[rev-vdW-DF2] RuPSe (P21/c), (010) surface, 11.8 Å film: ionization potential = 4.96 eV
[DFT (PBEsol)] ordered Mg₀.₃₇₅Zn₀.₆₂₅S₀.₆₂₅Se₀.₃₇₅ (Pm), As-for-Se substitution (site 3 of 3), 1 in 6 (remark: doubtful: the moment doesn't fit the electron count, so bands are partly filled on this k-mesh): total spin magnetic moment of the cell = 0.556 Bohr magnetons, maximum local spin moment = 0.154 Bohr magnetons
[r2SCAN meta-GGA] PtAgO₂ (C2/m): ΔH_f = -0.43 eV atom⁻¹
[DFT (PBEsol)] Rh₄NiZnIn₂ (P4/mmm), neutral Rh-site vacancy, 32-atom cell: density of electronic states g(E) within roughly 0.4 eV on either side of the Fermi level = 0.785 states/eV per atom, DOS spin polarization near E_F = -31.16 %, total spin magnetic moment of the cell = 6.218 Bohr magnetons, maximum local spin moment = 0.830 Bohr magnetons
[WC] Co2WGe2 (Fmmm): density of electronic states g(E) within roughly 0.4 eV on either side of the Fermi level = 0.894 states/eV per atom
[r2SCAN meta-GGA] SrSnS2 (Pmn21), (100) surface, 10.4 Å film: ionization potential = 3.86 eV
[DFT (PBEsol)] Cu2ZnO4 (R3m), Au substituting for Zn (6-fold site), 1 in 4: density of electronic states g(E) within roughly 0.4 eV on either side of the Fermi level = 0.859 states/eV per atom
[r2SCAN meta-GGA] NiIn₂GeO₆ (R3), neutral Ge on the Ni site, 40-atom cell: total spin magnetic moment of the cell = 6 Bohr magnetons, maximum local spin moment = 1.678 Bohr magnetons
[r²SCAN+rVV10] ZnO(110) surface (I4cm), 13.5 Å film (remark: doubtful: it includes the strain energy of another functional's geometry): surface formation energy = 1.21 J m-2
[rev-vdW-DF2] La4SiGeBr4 (P2/m): mass density = 4.898 g/cm3, avg. NN distance r_NN = 3.065 Å, cell parameter a = 7.583 Å, length of lattice vector b = 4.389 Å, c = 10.26 Å, β angle of the conventional unit cell = 104.2 degrees
[r²SCAN+rVV10] RuIrO4 (I41md), (110) surface, 11.2 Å film: density of electronic states g(E) within roughly 0.2 eV on either side of the Fermi level = 0.616 states/eV per atom
[HSE06 hybrid DFT] chalcopyrite CuGaTe₂ (I-42d), Mn-for-Ga substitution, 1 in 10: theoretical widest gap in the density of states around E_F = 1.093 eV, maximum local spin moment = 4.496 Bohr magnetons; vs expt.: undoped CuGaTe2 (chalcopyrite, I-42d): band gap = 1.23 eV
[r2SCAN meta-GGA] gray tin (Sn), substitutional Fe dopant, 12.5% Fe: density of electronic states g(E) within roughly 0.4 eV on either side of the Fermi level = 0.432 states/eV per atom, DOS spin polarization near E_F = 3.10 %, total spin magnetic moment of the cell = 3.551 Bohr magnetons, maximum local spin moment = 3.299 Bohr magnetons
[r2SCAN meta-GGA] Rb₂RhF₆ (P-3m1), Sr-for-Rb substitution, 1 in 6: total spin magnetic moment of the cell = 2 Bohr magnetons, maximum local spin moment = 0.433 Bohr magnetons
[HSE06 hybrid DFT] ordered In₀.₈Ga₀.₂As₀.₂Sb₀.₈(010) surface (Imm2), 9.0 Å film (remark: doubtful: it includes the strain energy of another functional's geometry): surface formation energy = 0.43 J m-2
[HSE12s] Cs₂ZnSi(010) surface (Cmcm), 15.5 Å film: theoretical E_gap = 0.00 eV
[r2SCAN meta-GGA] TiMn2 (Fd-3m), neutral He interstitial, 24-atom cell (remark: doubtful: the cells may be in different spin or electronic states, so their differences needn't come from the stated change): density of electronic states g(E) within roughly 0.4 eV on either side of the Fermi level = 0.718 states/eV per atom, DOS spin polarization near E_F = 35.93 %, total spin magnetic moment of the cell = 19.04 Bohr magnetons, maximum local spin moment = 2.251 Bohr magnetons
[SCAN+rVV10] YTaIr₂Sb₂(110) surface (Pmn2₁), 12.0 Å film (remark: doubtful: it includes the strain energy of another functional's geometry): surface formation energy = 2.19 J m-2
[r2SCAN meta-GGA] Ag2HgSnSSe3 (Cm), Ga substituting for Hg, 1 in 4: cell parameter a = 8.251 Å, length of lattice vector b = 8.503 Å, c = 7.400 Å, avg. dopant–NN distance (4 neighbors) = 2.421 Å, relative change in mean atomic volume = -0.956 %
[r2SCAN meta-GGA] BeO (P42/mnm), Fe substituting for Be, 1 in 16: substitution energy E_sub = 4.95 eV
[v2-sregTM] MnAgIn₂Se₄ (I-42m): magnetic moment = 0.54 Bohr magnetons per atom
[r²SCAN+D3(BJ)] CaZnAsCl (R-3m), two-dimensional structure, 1 layer: CBM effective mass = 0.11 m_e
[vdW-DF3-opt2] HfN(11-20) surface (P6₃/mmc), 7.9 Å film: density of electronic states g(E) within roughly 0.2 eV on either side of the Fermi level = 0.339 states/eV per atom
[HSE06 hybrid DFT] Na₃LaCl₆(11-20) surface (R-3), 14.0 Å film: theoretical lowest direct bandgap = 5.777 eV